* tetragonal (P42/nmc) ZrO2 with Sc on 12.5% of the cation sites and Ta on 12.5% of the cation sites, stress-free, one quasi-random Zr24Sc4Ta4O64 cell: LDA (remark: not checked against measurements) mean high-frequency relative permittivity 5.61
* the reaction AlF* + H* → Al* + HF* on Ir(111): optB88-vdW//rev-vdW-DF2 (remark: this method puts whole depositions too far uphill) reaction energy at infinite separation of the adsorbed species 2.47 eV
* amorphous TiO2 with 4.1 OH per nm², reaction Mo(CO)6 → Mo(CO)5* + CO, 1.46 nm² cell: rev-vdW-DF2//r²SCAN+rVV10 (remark: not checked against measurements; one patch of a glass that a learned potential made) reaction energy with the products still adsorbed, referenced to the separated reactants 0.23 eV, energy of the separated products relative to the separated reactants 0.42 eV, by-product desorption energy 0.19 eV
* an O vacancy with added Cl near the interface of amorphous Al2O3 on amorphous InGaZnO4, 0.2 Å into the amorphous InGaZnO4 from interface 1: HSE06 (remark: one site in one model; a lower structure may be missing; not checked against measurements) ΔE of the passivation reaction with Cl₂ molecules as reference, EF = midgap of a-InGaZnO₄ (ΔE < 0 exothermic) -0.17 eV, ΔE of the reaction defect + HCl → passivated defect + 1/2 H₂ at EF = midgap of amorphous InGaZnO₄ (ΔE < 0 exothermic) 0.81 eV
* H-Si(100) surface (2×1, 1 H on each dimer atom), etch step (*O)(*Si)(*SiH)SiH + HCl(g) → (*Si)(*SiH)SiHCl + *OH (HCl breaking the Si-O back bond; O inserted in one of its back bonds), in-plane cell area of 1.18 nm²: rev-vdW-DF2//r²SCAN+rVV10 (remark: r2SCAN+rVV10 missed its lab check on barriers) E_act (adsorbed reactants → TS) 0.93 eV, ETS (relative to separated reactants) 0.62 eV, reverse barrier 0.16 eV, Ea,overall (largest value of later-state energy minus earlier-state energy) 0.93 eV
* amorphous In-Ga oxide (In:Ga = 2:1), O atom (of a hydroxyl; neighbours In at 2.08 Å (which has 6 O), In at 2.18 Å (5 O); H at 0.995 Å; 1.0 Å from the defect) at interstitial H (charge -1; as a hydroxyl; nearest metals In at 2.5 Å, Ga at 2.5 Å, In at 2.6 Å, In at 2.6 Å and In at 2.9 Å): LAK on r²SCAN geometries (remark: such values missed their lab check; a learned potential made the glass; it may ionize in a larger cell; metals trap two of the electrons, and in HSE06 such forms are almost never as stable as charge +1; includes a lasting rearrangement of the glass) ¹⁷O quadrupolar coupling constant C_Q -4.47 MHz, quadrupolar asymmetry 0.56
* HfO₂:La,F (P21/c monoclinic) with 12.5% cation-site La and 6.25% anion-site F, cell and ions relaxed to zero stress, single Hf₂₈La₄O₆₀F₄ SQS cell: HSE06 on r²SCAN+rVV10 geometries (remark: not checked against measurements) E − E_Pca2_1 -49.4 meV per formula unit
* LaF₃(0001) slab, reaction La* + 3 F* + 2 Zn(C2H5)2(g) → La vacancy + LaF(C2H5)2(g) + 2 ZnF(C2H5)(g) at a top La atom (originally bonded to 9 F), cell area 1.33 nm²: HSE06-D3(BJ)//r²SCAN+rVV10 (remark: r2SCAN+rVV10 missed its lab check on which materials etch) total reaction energy per atom removed 8.80 eV
* O interstitial near the SiO₂/Si₃N₄ interface, distance to interface 1 = 2.9 Å, in a-Si₃N₄, CN(Si) = 2 at q = +1, CN(Si) = 2 at q = -2: HSE06 (remark: one site in one model; this method missed its lab check) A_iso(29Si) of the atom with the highest spin population, q = -1 -177.2 MHz
* an adlayer of atomic F on Si-terminated TaSi2(10-12), 1.53 nm² cell: r²SCAN+rVV10//rev-vdW-DF2 (remark: not checked against measurements; the surface itself rearranges) adlayer formation energy per adsorbate at 9.8/nm², with gas-phase F₂ as the reference state -4.15 eV, adlayer formation energy per adsorbate at 11.8/nm², with gas-phase F₂ as the reference state -4.11 eV
* Mo (bcc) sigma-5 (310)[001] symmetric tilt boundary containing Re, Γ = 1/0.78 atoms/nm²: RPBE (remark: only its sign in r2SCAN was checked against measurements) Rice-Wang ΔW_sep per solute, no solute migration to a better surface site after cleavage (< 0 embrittling) 0.20 eV
* gas-phase oxidative addition of H₂ to Rh(acac) to form RhH₂(acac), acac: acetylacetonate: r²SCAN-D4//ωB97X-D3(BJ) (remark: the same calculation in ωB97M-V missed its lab check on activation energies; a ground state's spin is unsure) enthalpy change from the isolated reactants to the transition state of step 2 of 2 on the S = 1 surface at 298 K -77.4 kJ/mol
* amorphous In-Ga-Zn-O (In:Ga:Zn = 10:1:1), In atom (bonded to 4 O; to 6 O without the defect; 2.49 Å from the defect) at interstitial H (charge -1; as a hydroxyl; nearest metals In at 2.4 Å, In at 2.5 Å, In at 2.6 Å, In at 2.7 Å and In at 2.9 Å): HSE06 on r²SCAN geometries (remark: such values missed their lab check, which had only other elements; a learned potential made the glass; the structure isn't a minimum in HSE06; it may ionize in a larger cell; metals trap two of the electrons, and in HSE06 such forms are almost never as stable as charge +1; includes a lasting rearrangement of the glass) ¹¹⁵In NQCC (C_Q) 120 MHz
* Cu on Te's site in free-standing monolayer 2H-MoTe2: rev-vdW-DF2 (remark: a lower bound, as the guest's own compounds aren't counted; not checked against measurements) E_f (q = 0, Mo-rich, μ_Cu = μ(fcc Cu)) 2.44 eV, E_f (q = 0, Te-rich, μ_Cu = μ(fcc Cu)) 2.70 eV
* bare W(110), C atom (in C8H23N4Ti; bonded to 2 H and N, and to 3 W of the surface; one of 2 alike) of reacted Ti(NMe2)4 (split into C8H23N4Ti (on W) and H (on W)), coverage 0.88 per nm²: r²SCAN on r²SCAN+rVV10 geometries (remark: other products may be lower) C Bader charge (ground state) -0.12 e, q_Bader(C) with the core hole (hole charge included) -0.91 e, ΔN_Bader of the adsorbate (core-hole state minus ground state, overestimates charge transfer) 0.76, initial-state C 1s CLS range over like atoms (max − min) 0.05 eV
* amorphous WO3 with 4.1 OH per nm² (a model of tungsten's native oxide), bis(tert-butylimido)bis(dimethylamido)molybdenum adsorbed, 1.46 nm² cell: transition-state theory on optB88-vdW//r²SCAN+rVV10 (remark: not checked against measurements; one patch of a glass that a learned potential made) Ea(molecular desorption, 250 °C) in the Arrhenius rate law 1.54 eV, log10[k_des,mol (s⁻¹)] at 150 °C 3.4, log10[k_des,mol (s⁻¹)] at 250 °C 6.9, log10[k_des,mol (s⁻¹)] at 350 °C 9.3, log10[k_des,mol (s⁻¹)] at 450 °C 11.0